[PBEsol] PbCdSn2Se4 (space group P2/m), +1.6% biaxial strain in the (001) plane, other dimensions held: strain energy per atom = 5.049 meV/atom, average in-plane stress (σxx + σyy)/2 (tensile > 0) = 1.889 GPa
[PBEsol+D3(BJ)] Ga2AlNP2 (space group I-4m2), -3% uniaxial strain along [001]: strain energy per atom = 4.682 meV/atom, tension-positive uniaxial stress = -2.809 GPa
[PET-MAD-S 1.6 (machine-learned potential)] W₄La₂SiGe₃C₂ (space group I4mm), ε_[110] = +0.8%, uniaxial: strain energy per atom = 1.119 meV/atom, tension-positive uniaxial stress = 2.700 GPa
[PET-OMat-S (machine-learned potential)] V₂TaSiC₄ (space group P3m1), under biaxial strain of +2% in the (101̄0) plane, other dimensions fixed: strain energy per atom = 12.85 meV/atom, average in-plane stress (σxx + σyy)/2 (tensile > 0) = 8.202 GPa
[PET-MAD-S 1.6 (machine-learned potential)] Zr2CoSi2 (space group C2/m), +1.6% uniaxial strain along [010]: strain energy per atom = 1.887 meV/atom, tension-positive uniaxial stress = 2.402 GPa
[r2SCAN] ScIn2AlN4 (space group R3m), +1% biaxial strain in the (0001) plane: strain energy per atom = 3.102 meV/atom, average in-plane stress (σxx + σyy)/2 (tensile > 0) = 4.675 GPa
[PET-MAD-S 1.6 (machine-learned potential)] Al₂NP (space group Pmn2₁), +2% (001) biaxial strain: strain energy per atom = 10.24 meV/atom, average in-plane stress (σxx + σyy)/2 (tensile > 0) = 5.428 GPa
[GFN1-xTB (tight binding)] wurtzite SiGe, -1.2% (0001) biaxial strain: strain energy per atom = 3.548 meV/atom, average in-plane stress (σxx + σyy)/2 (tensile > 0) = -2.084 GPa
[PET-OMAD-S (machine-learned potential)] Tl₂MgSiSe₄ (space group I4̄2m), +1% (001) biaxial strain: strain energy per atom = 0.841 meV/atom, average in-plane stress (σxx + σyy)/2 (tensile > 0) = 0.510 GPa
[CHGNet 0.3.0+D3(BJ) (machine-learned potential)] Cs₂SeI₄ (space group I4/mmm), -2.4% (001) biaxial strain: strain energy per atom = 1.533 meV/atom, average in-plane stress (σxx + σyy)/2 (tensile > 0) = -0.226 GPa
[MS-B86bl] SrSnO₃ (strontium tin oxide) (space group Imma), sheared by +4.5% between the [001] and [100] axes: strain energy per atom = 4.893 meV/atom, stress in shear = 2.628 GPa
[r2SCAN+D3(BJ)] InSbS₄ (space group P2/m), ε_[010] = -1.5%, uniaxial: strain energy per atom = 1.940 meV/atom, tension-positive uniaxial stress = -1.829 GPa
[PBEsol] SrCaZnAs2 (space group Cmc21), -0.8% biaxial strain in the (100) plane: strain energy per atom = 0.853 meV/atom, average in-plane stress (σxx + σyy)/2 (tensile > 0) = -0.710 GPa
[SevenNet-0 (machine-learned potential)] Pd₂Pt (space group P3̄m1), +1% (0001) biaxial strain: strain energy per atom = 3.087 meV/atom, average in-plane stress (σxx + σyy)/2 (tensile > 0) = 3.070 GPa
[rev-vdW-DF2] Hg4ZnSe2Te3 (space group R3m), -3% biaxial strain in the (11-20) plane, other dimensions held: strain energy per atom = 17.29 meV/atom, average in-plane stress (σxx + σyy)/2 (tensile > 0) = -3.068 GPa
[PBEsol] Mg₅S₄Te (space group I4̄m2), +1% (001) biaxial strain: strain energy per atom = 0.564 meV/atom, average in-plane stress (σxx + σyy)/2 (tensile > 0) = 0.363 GPa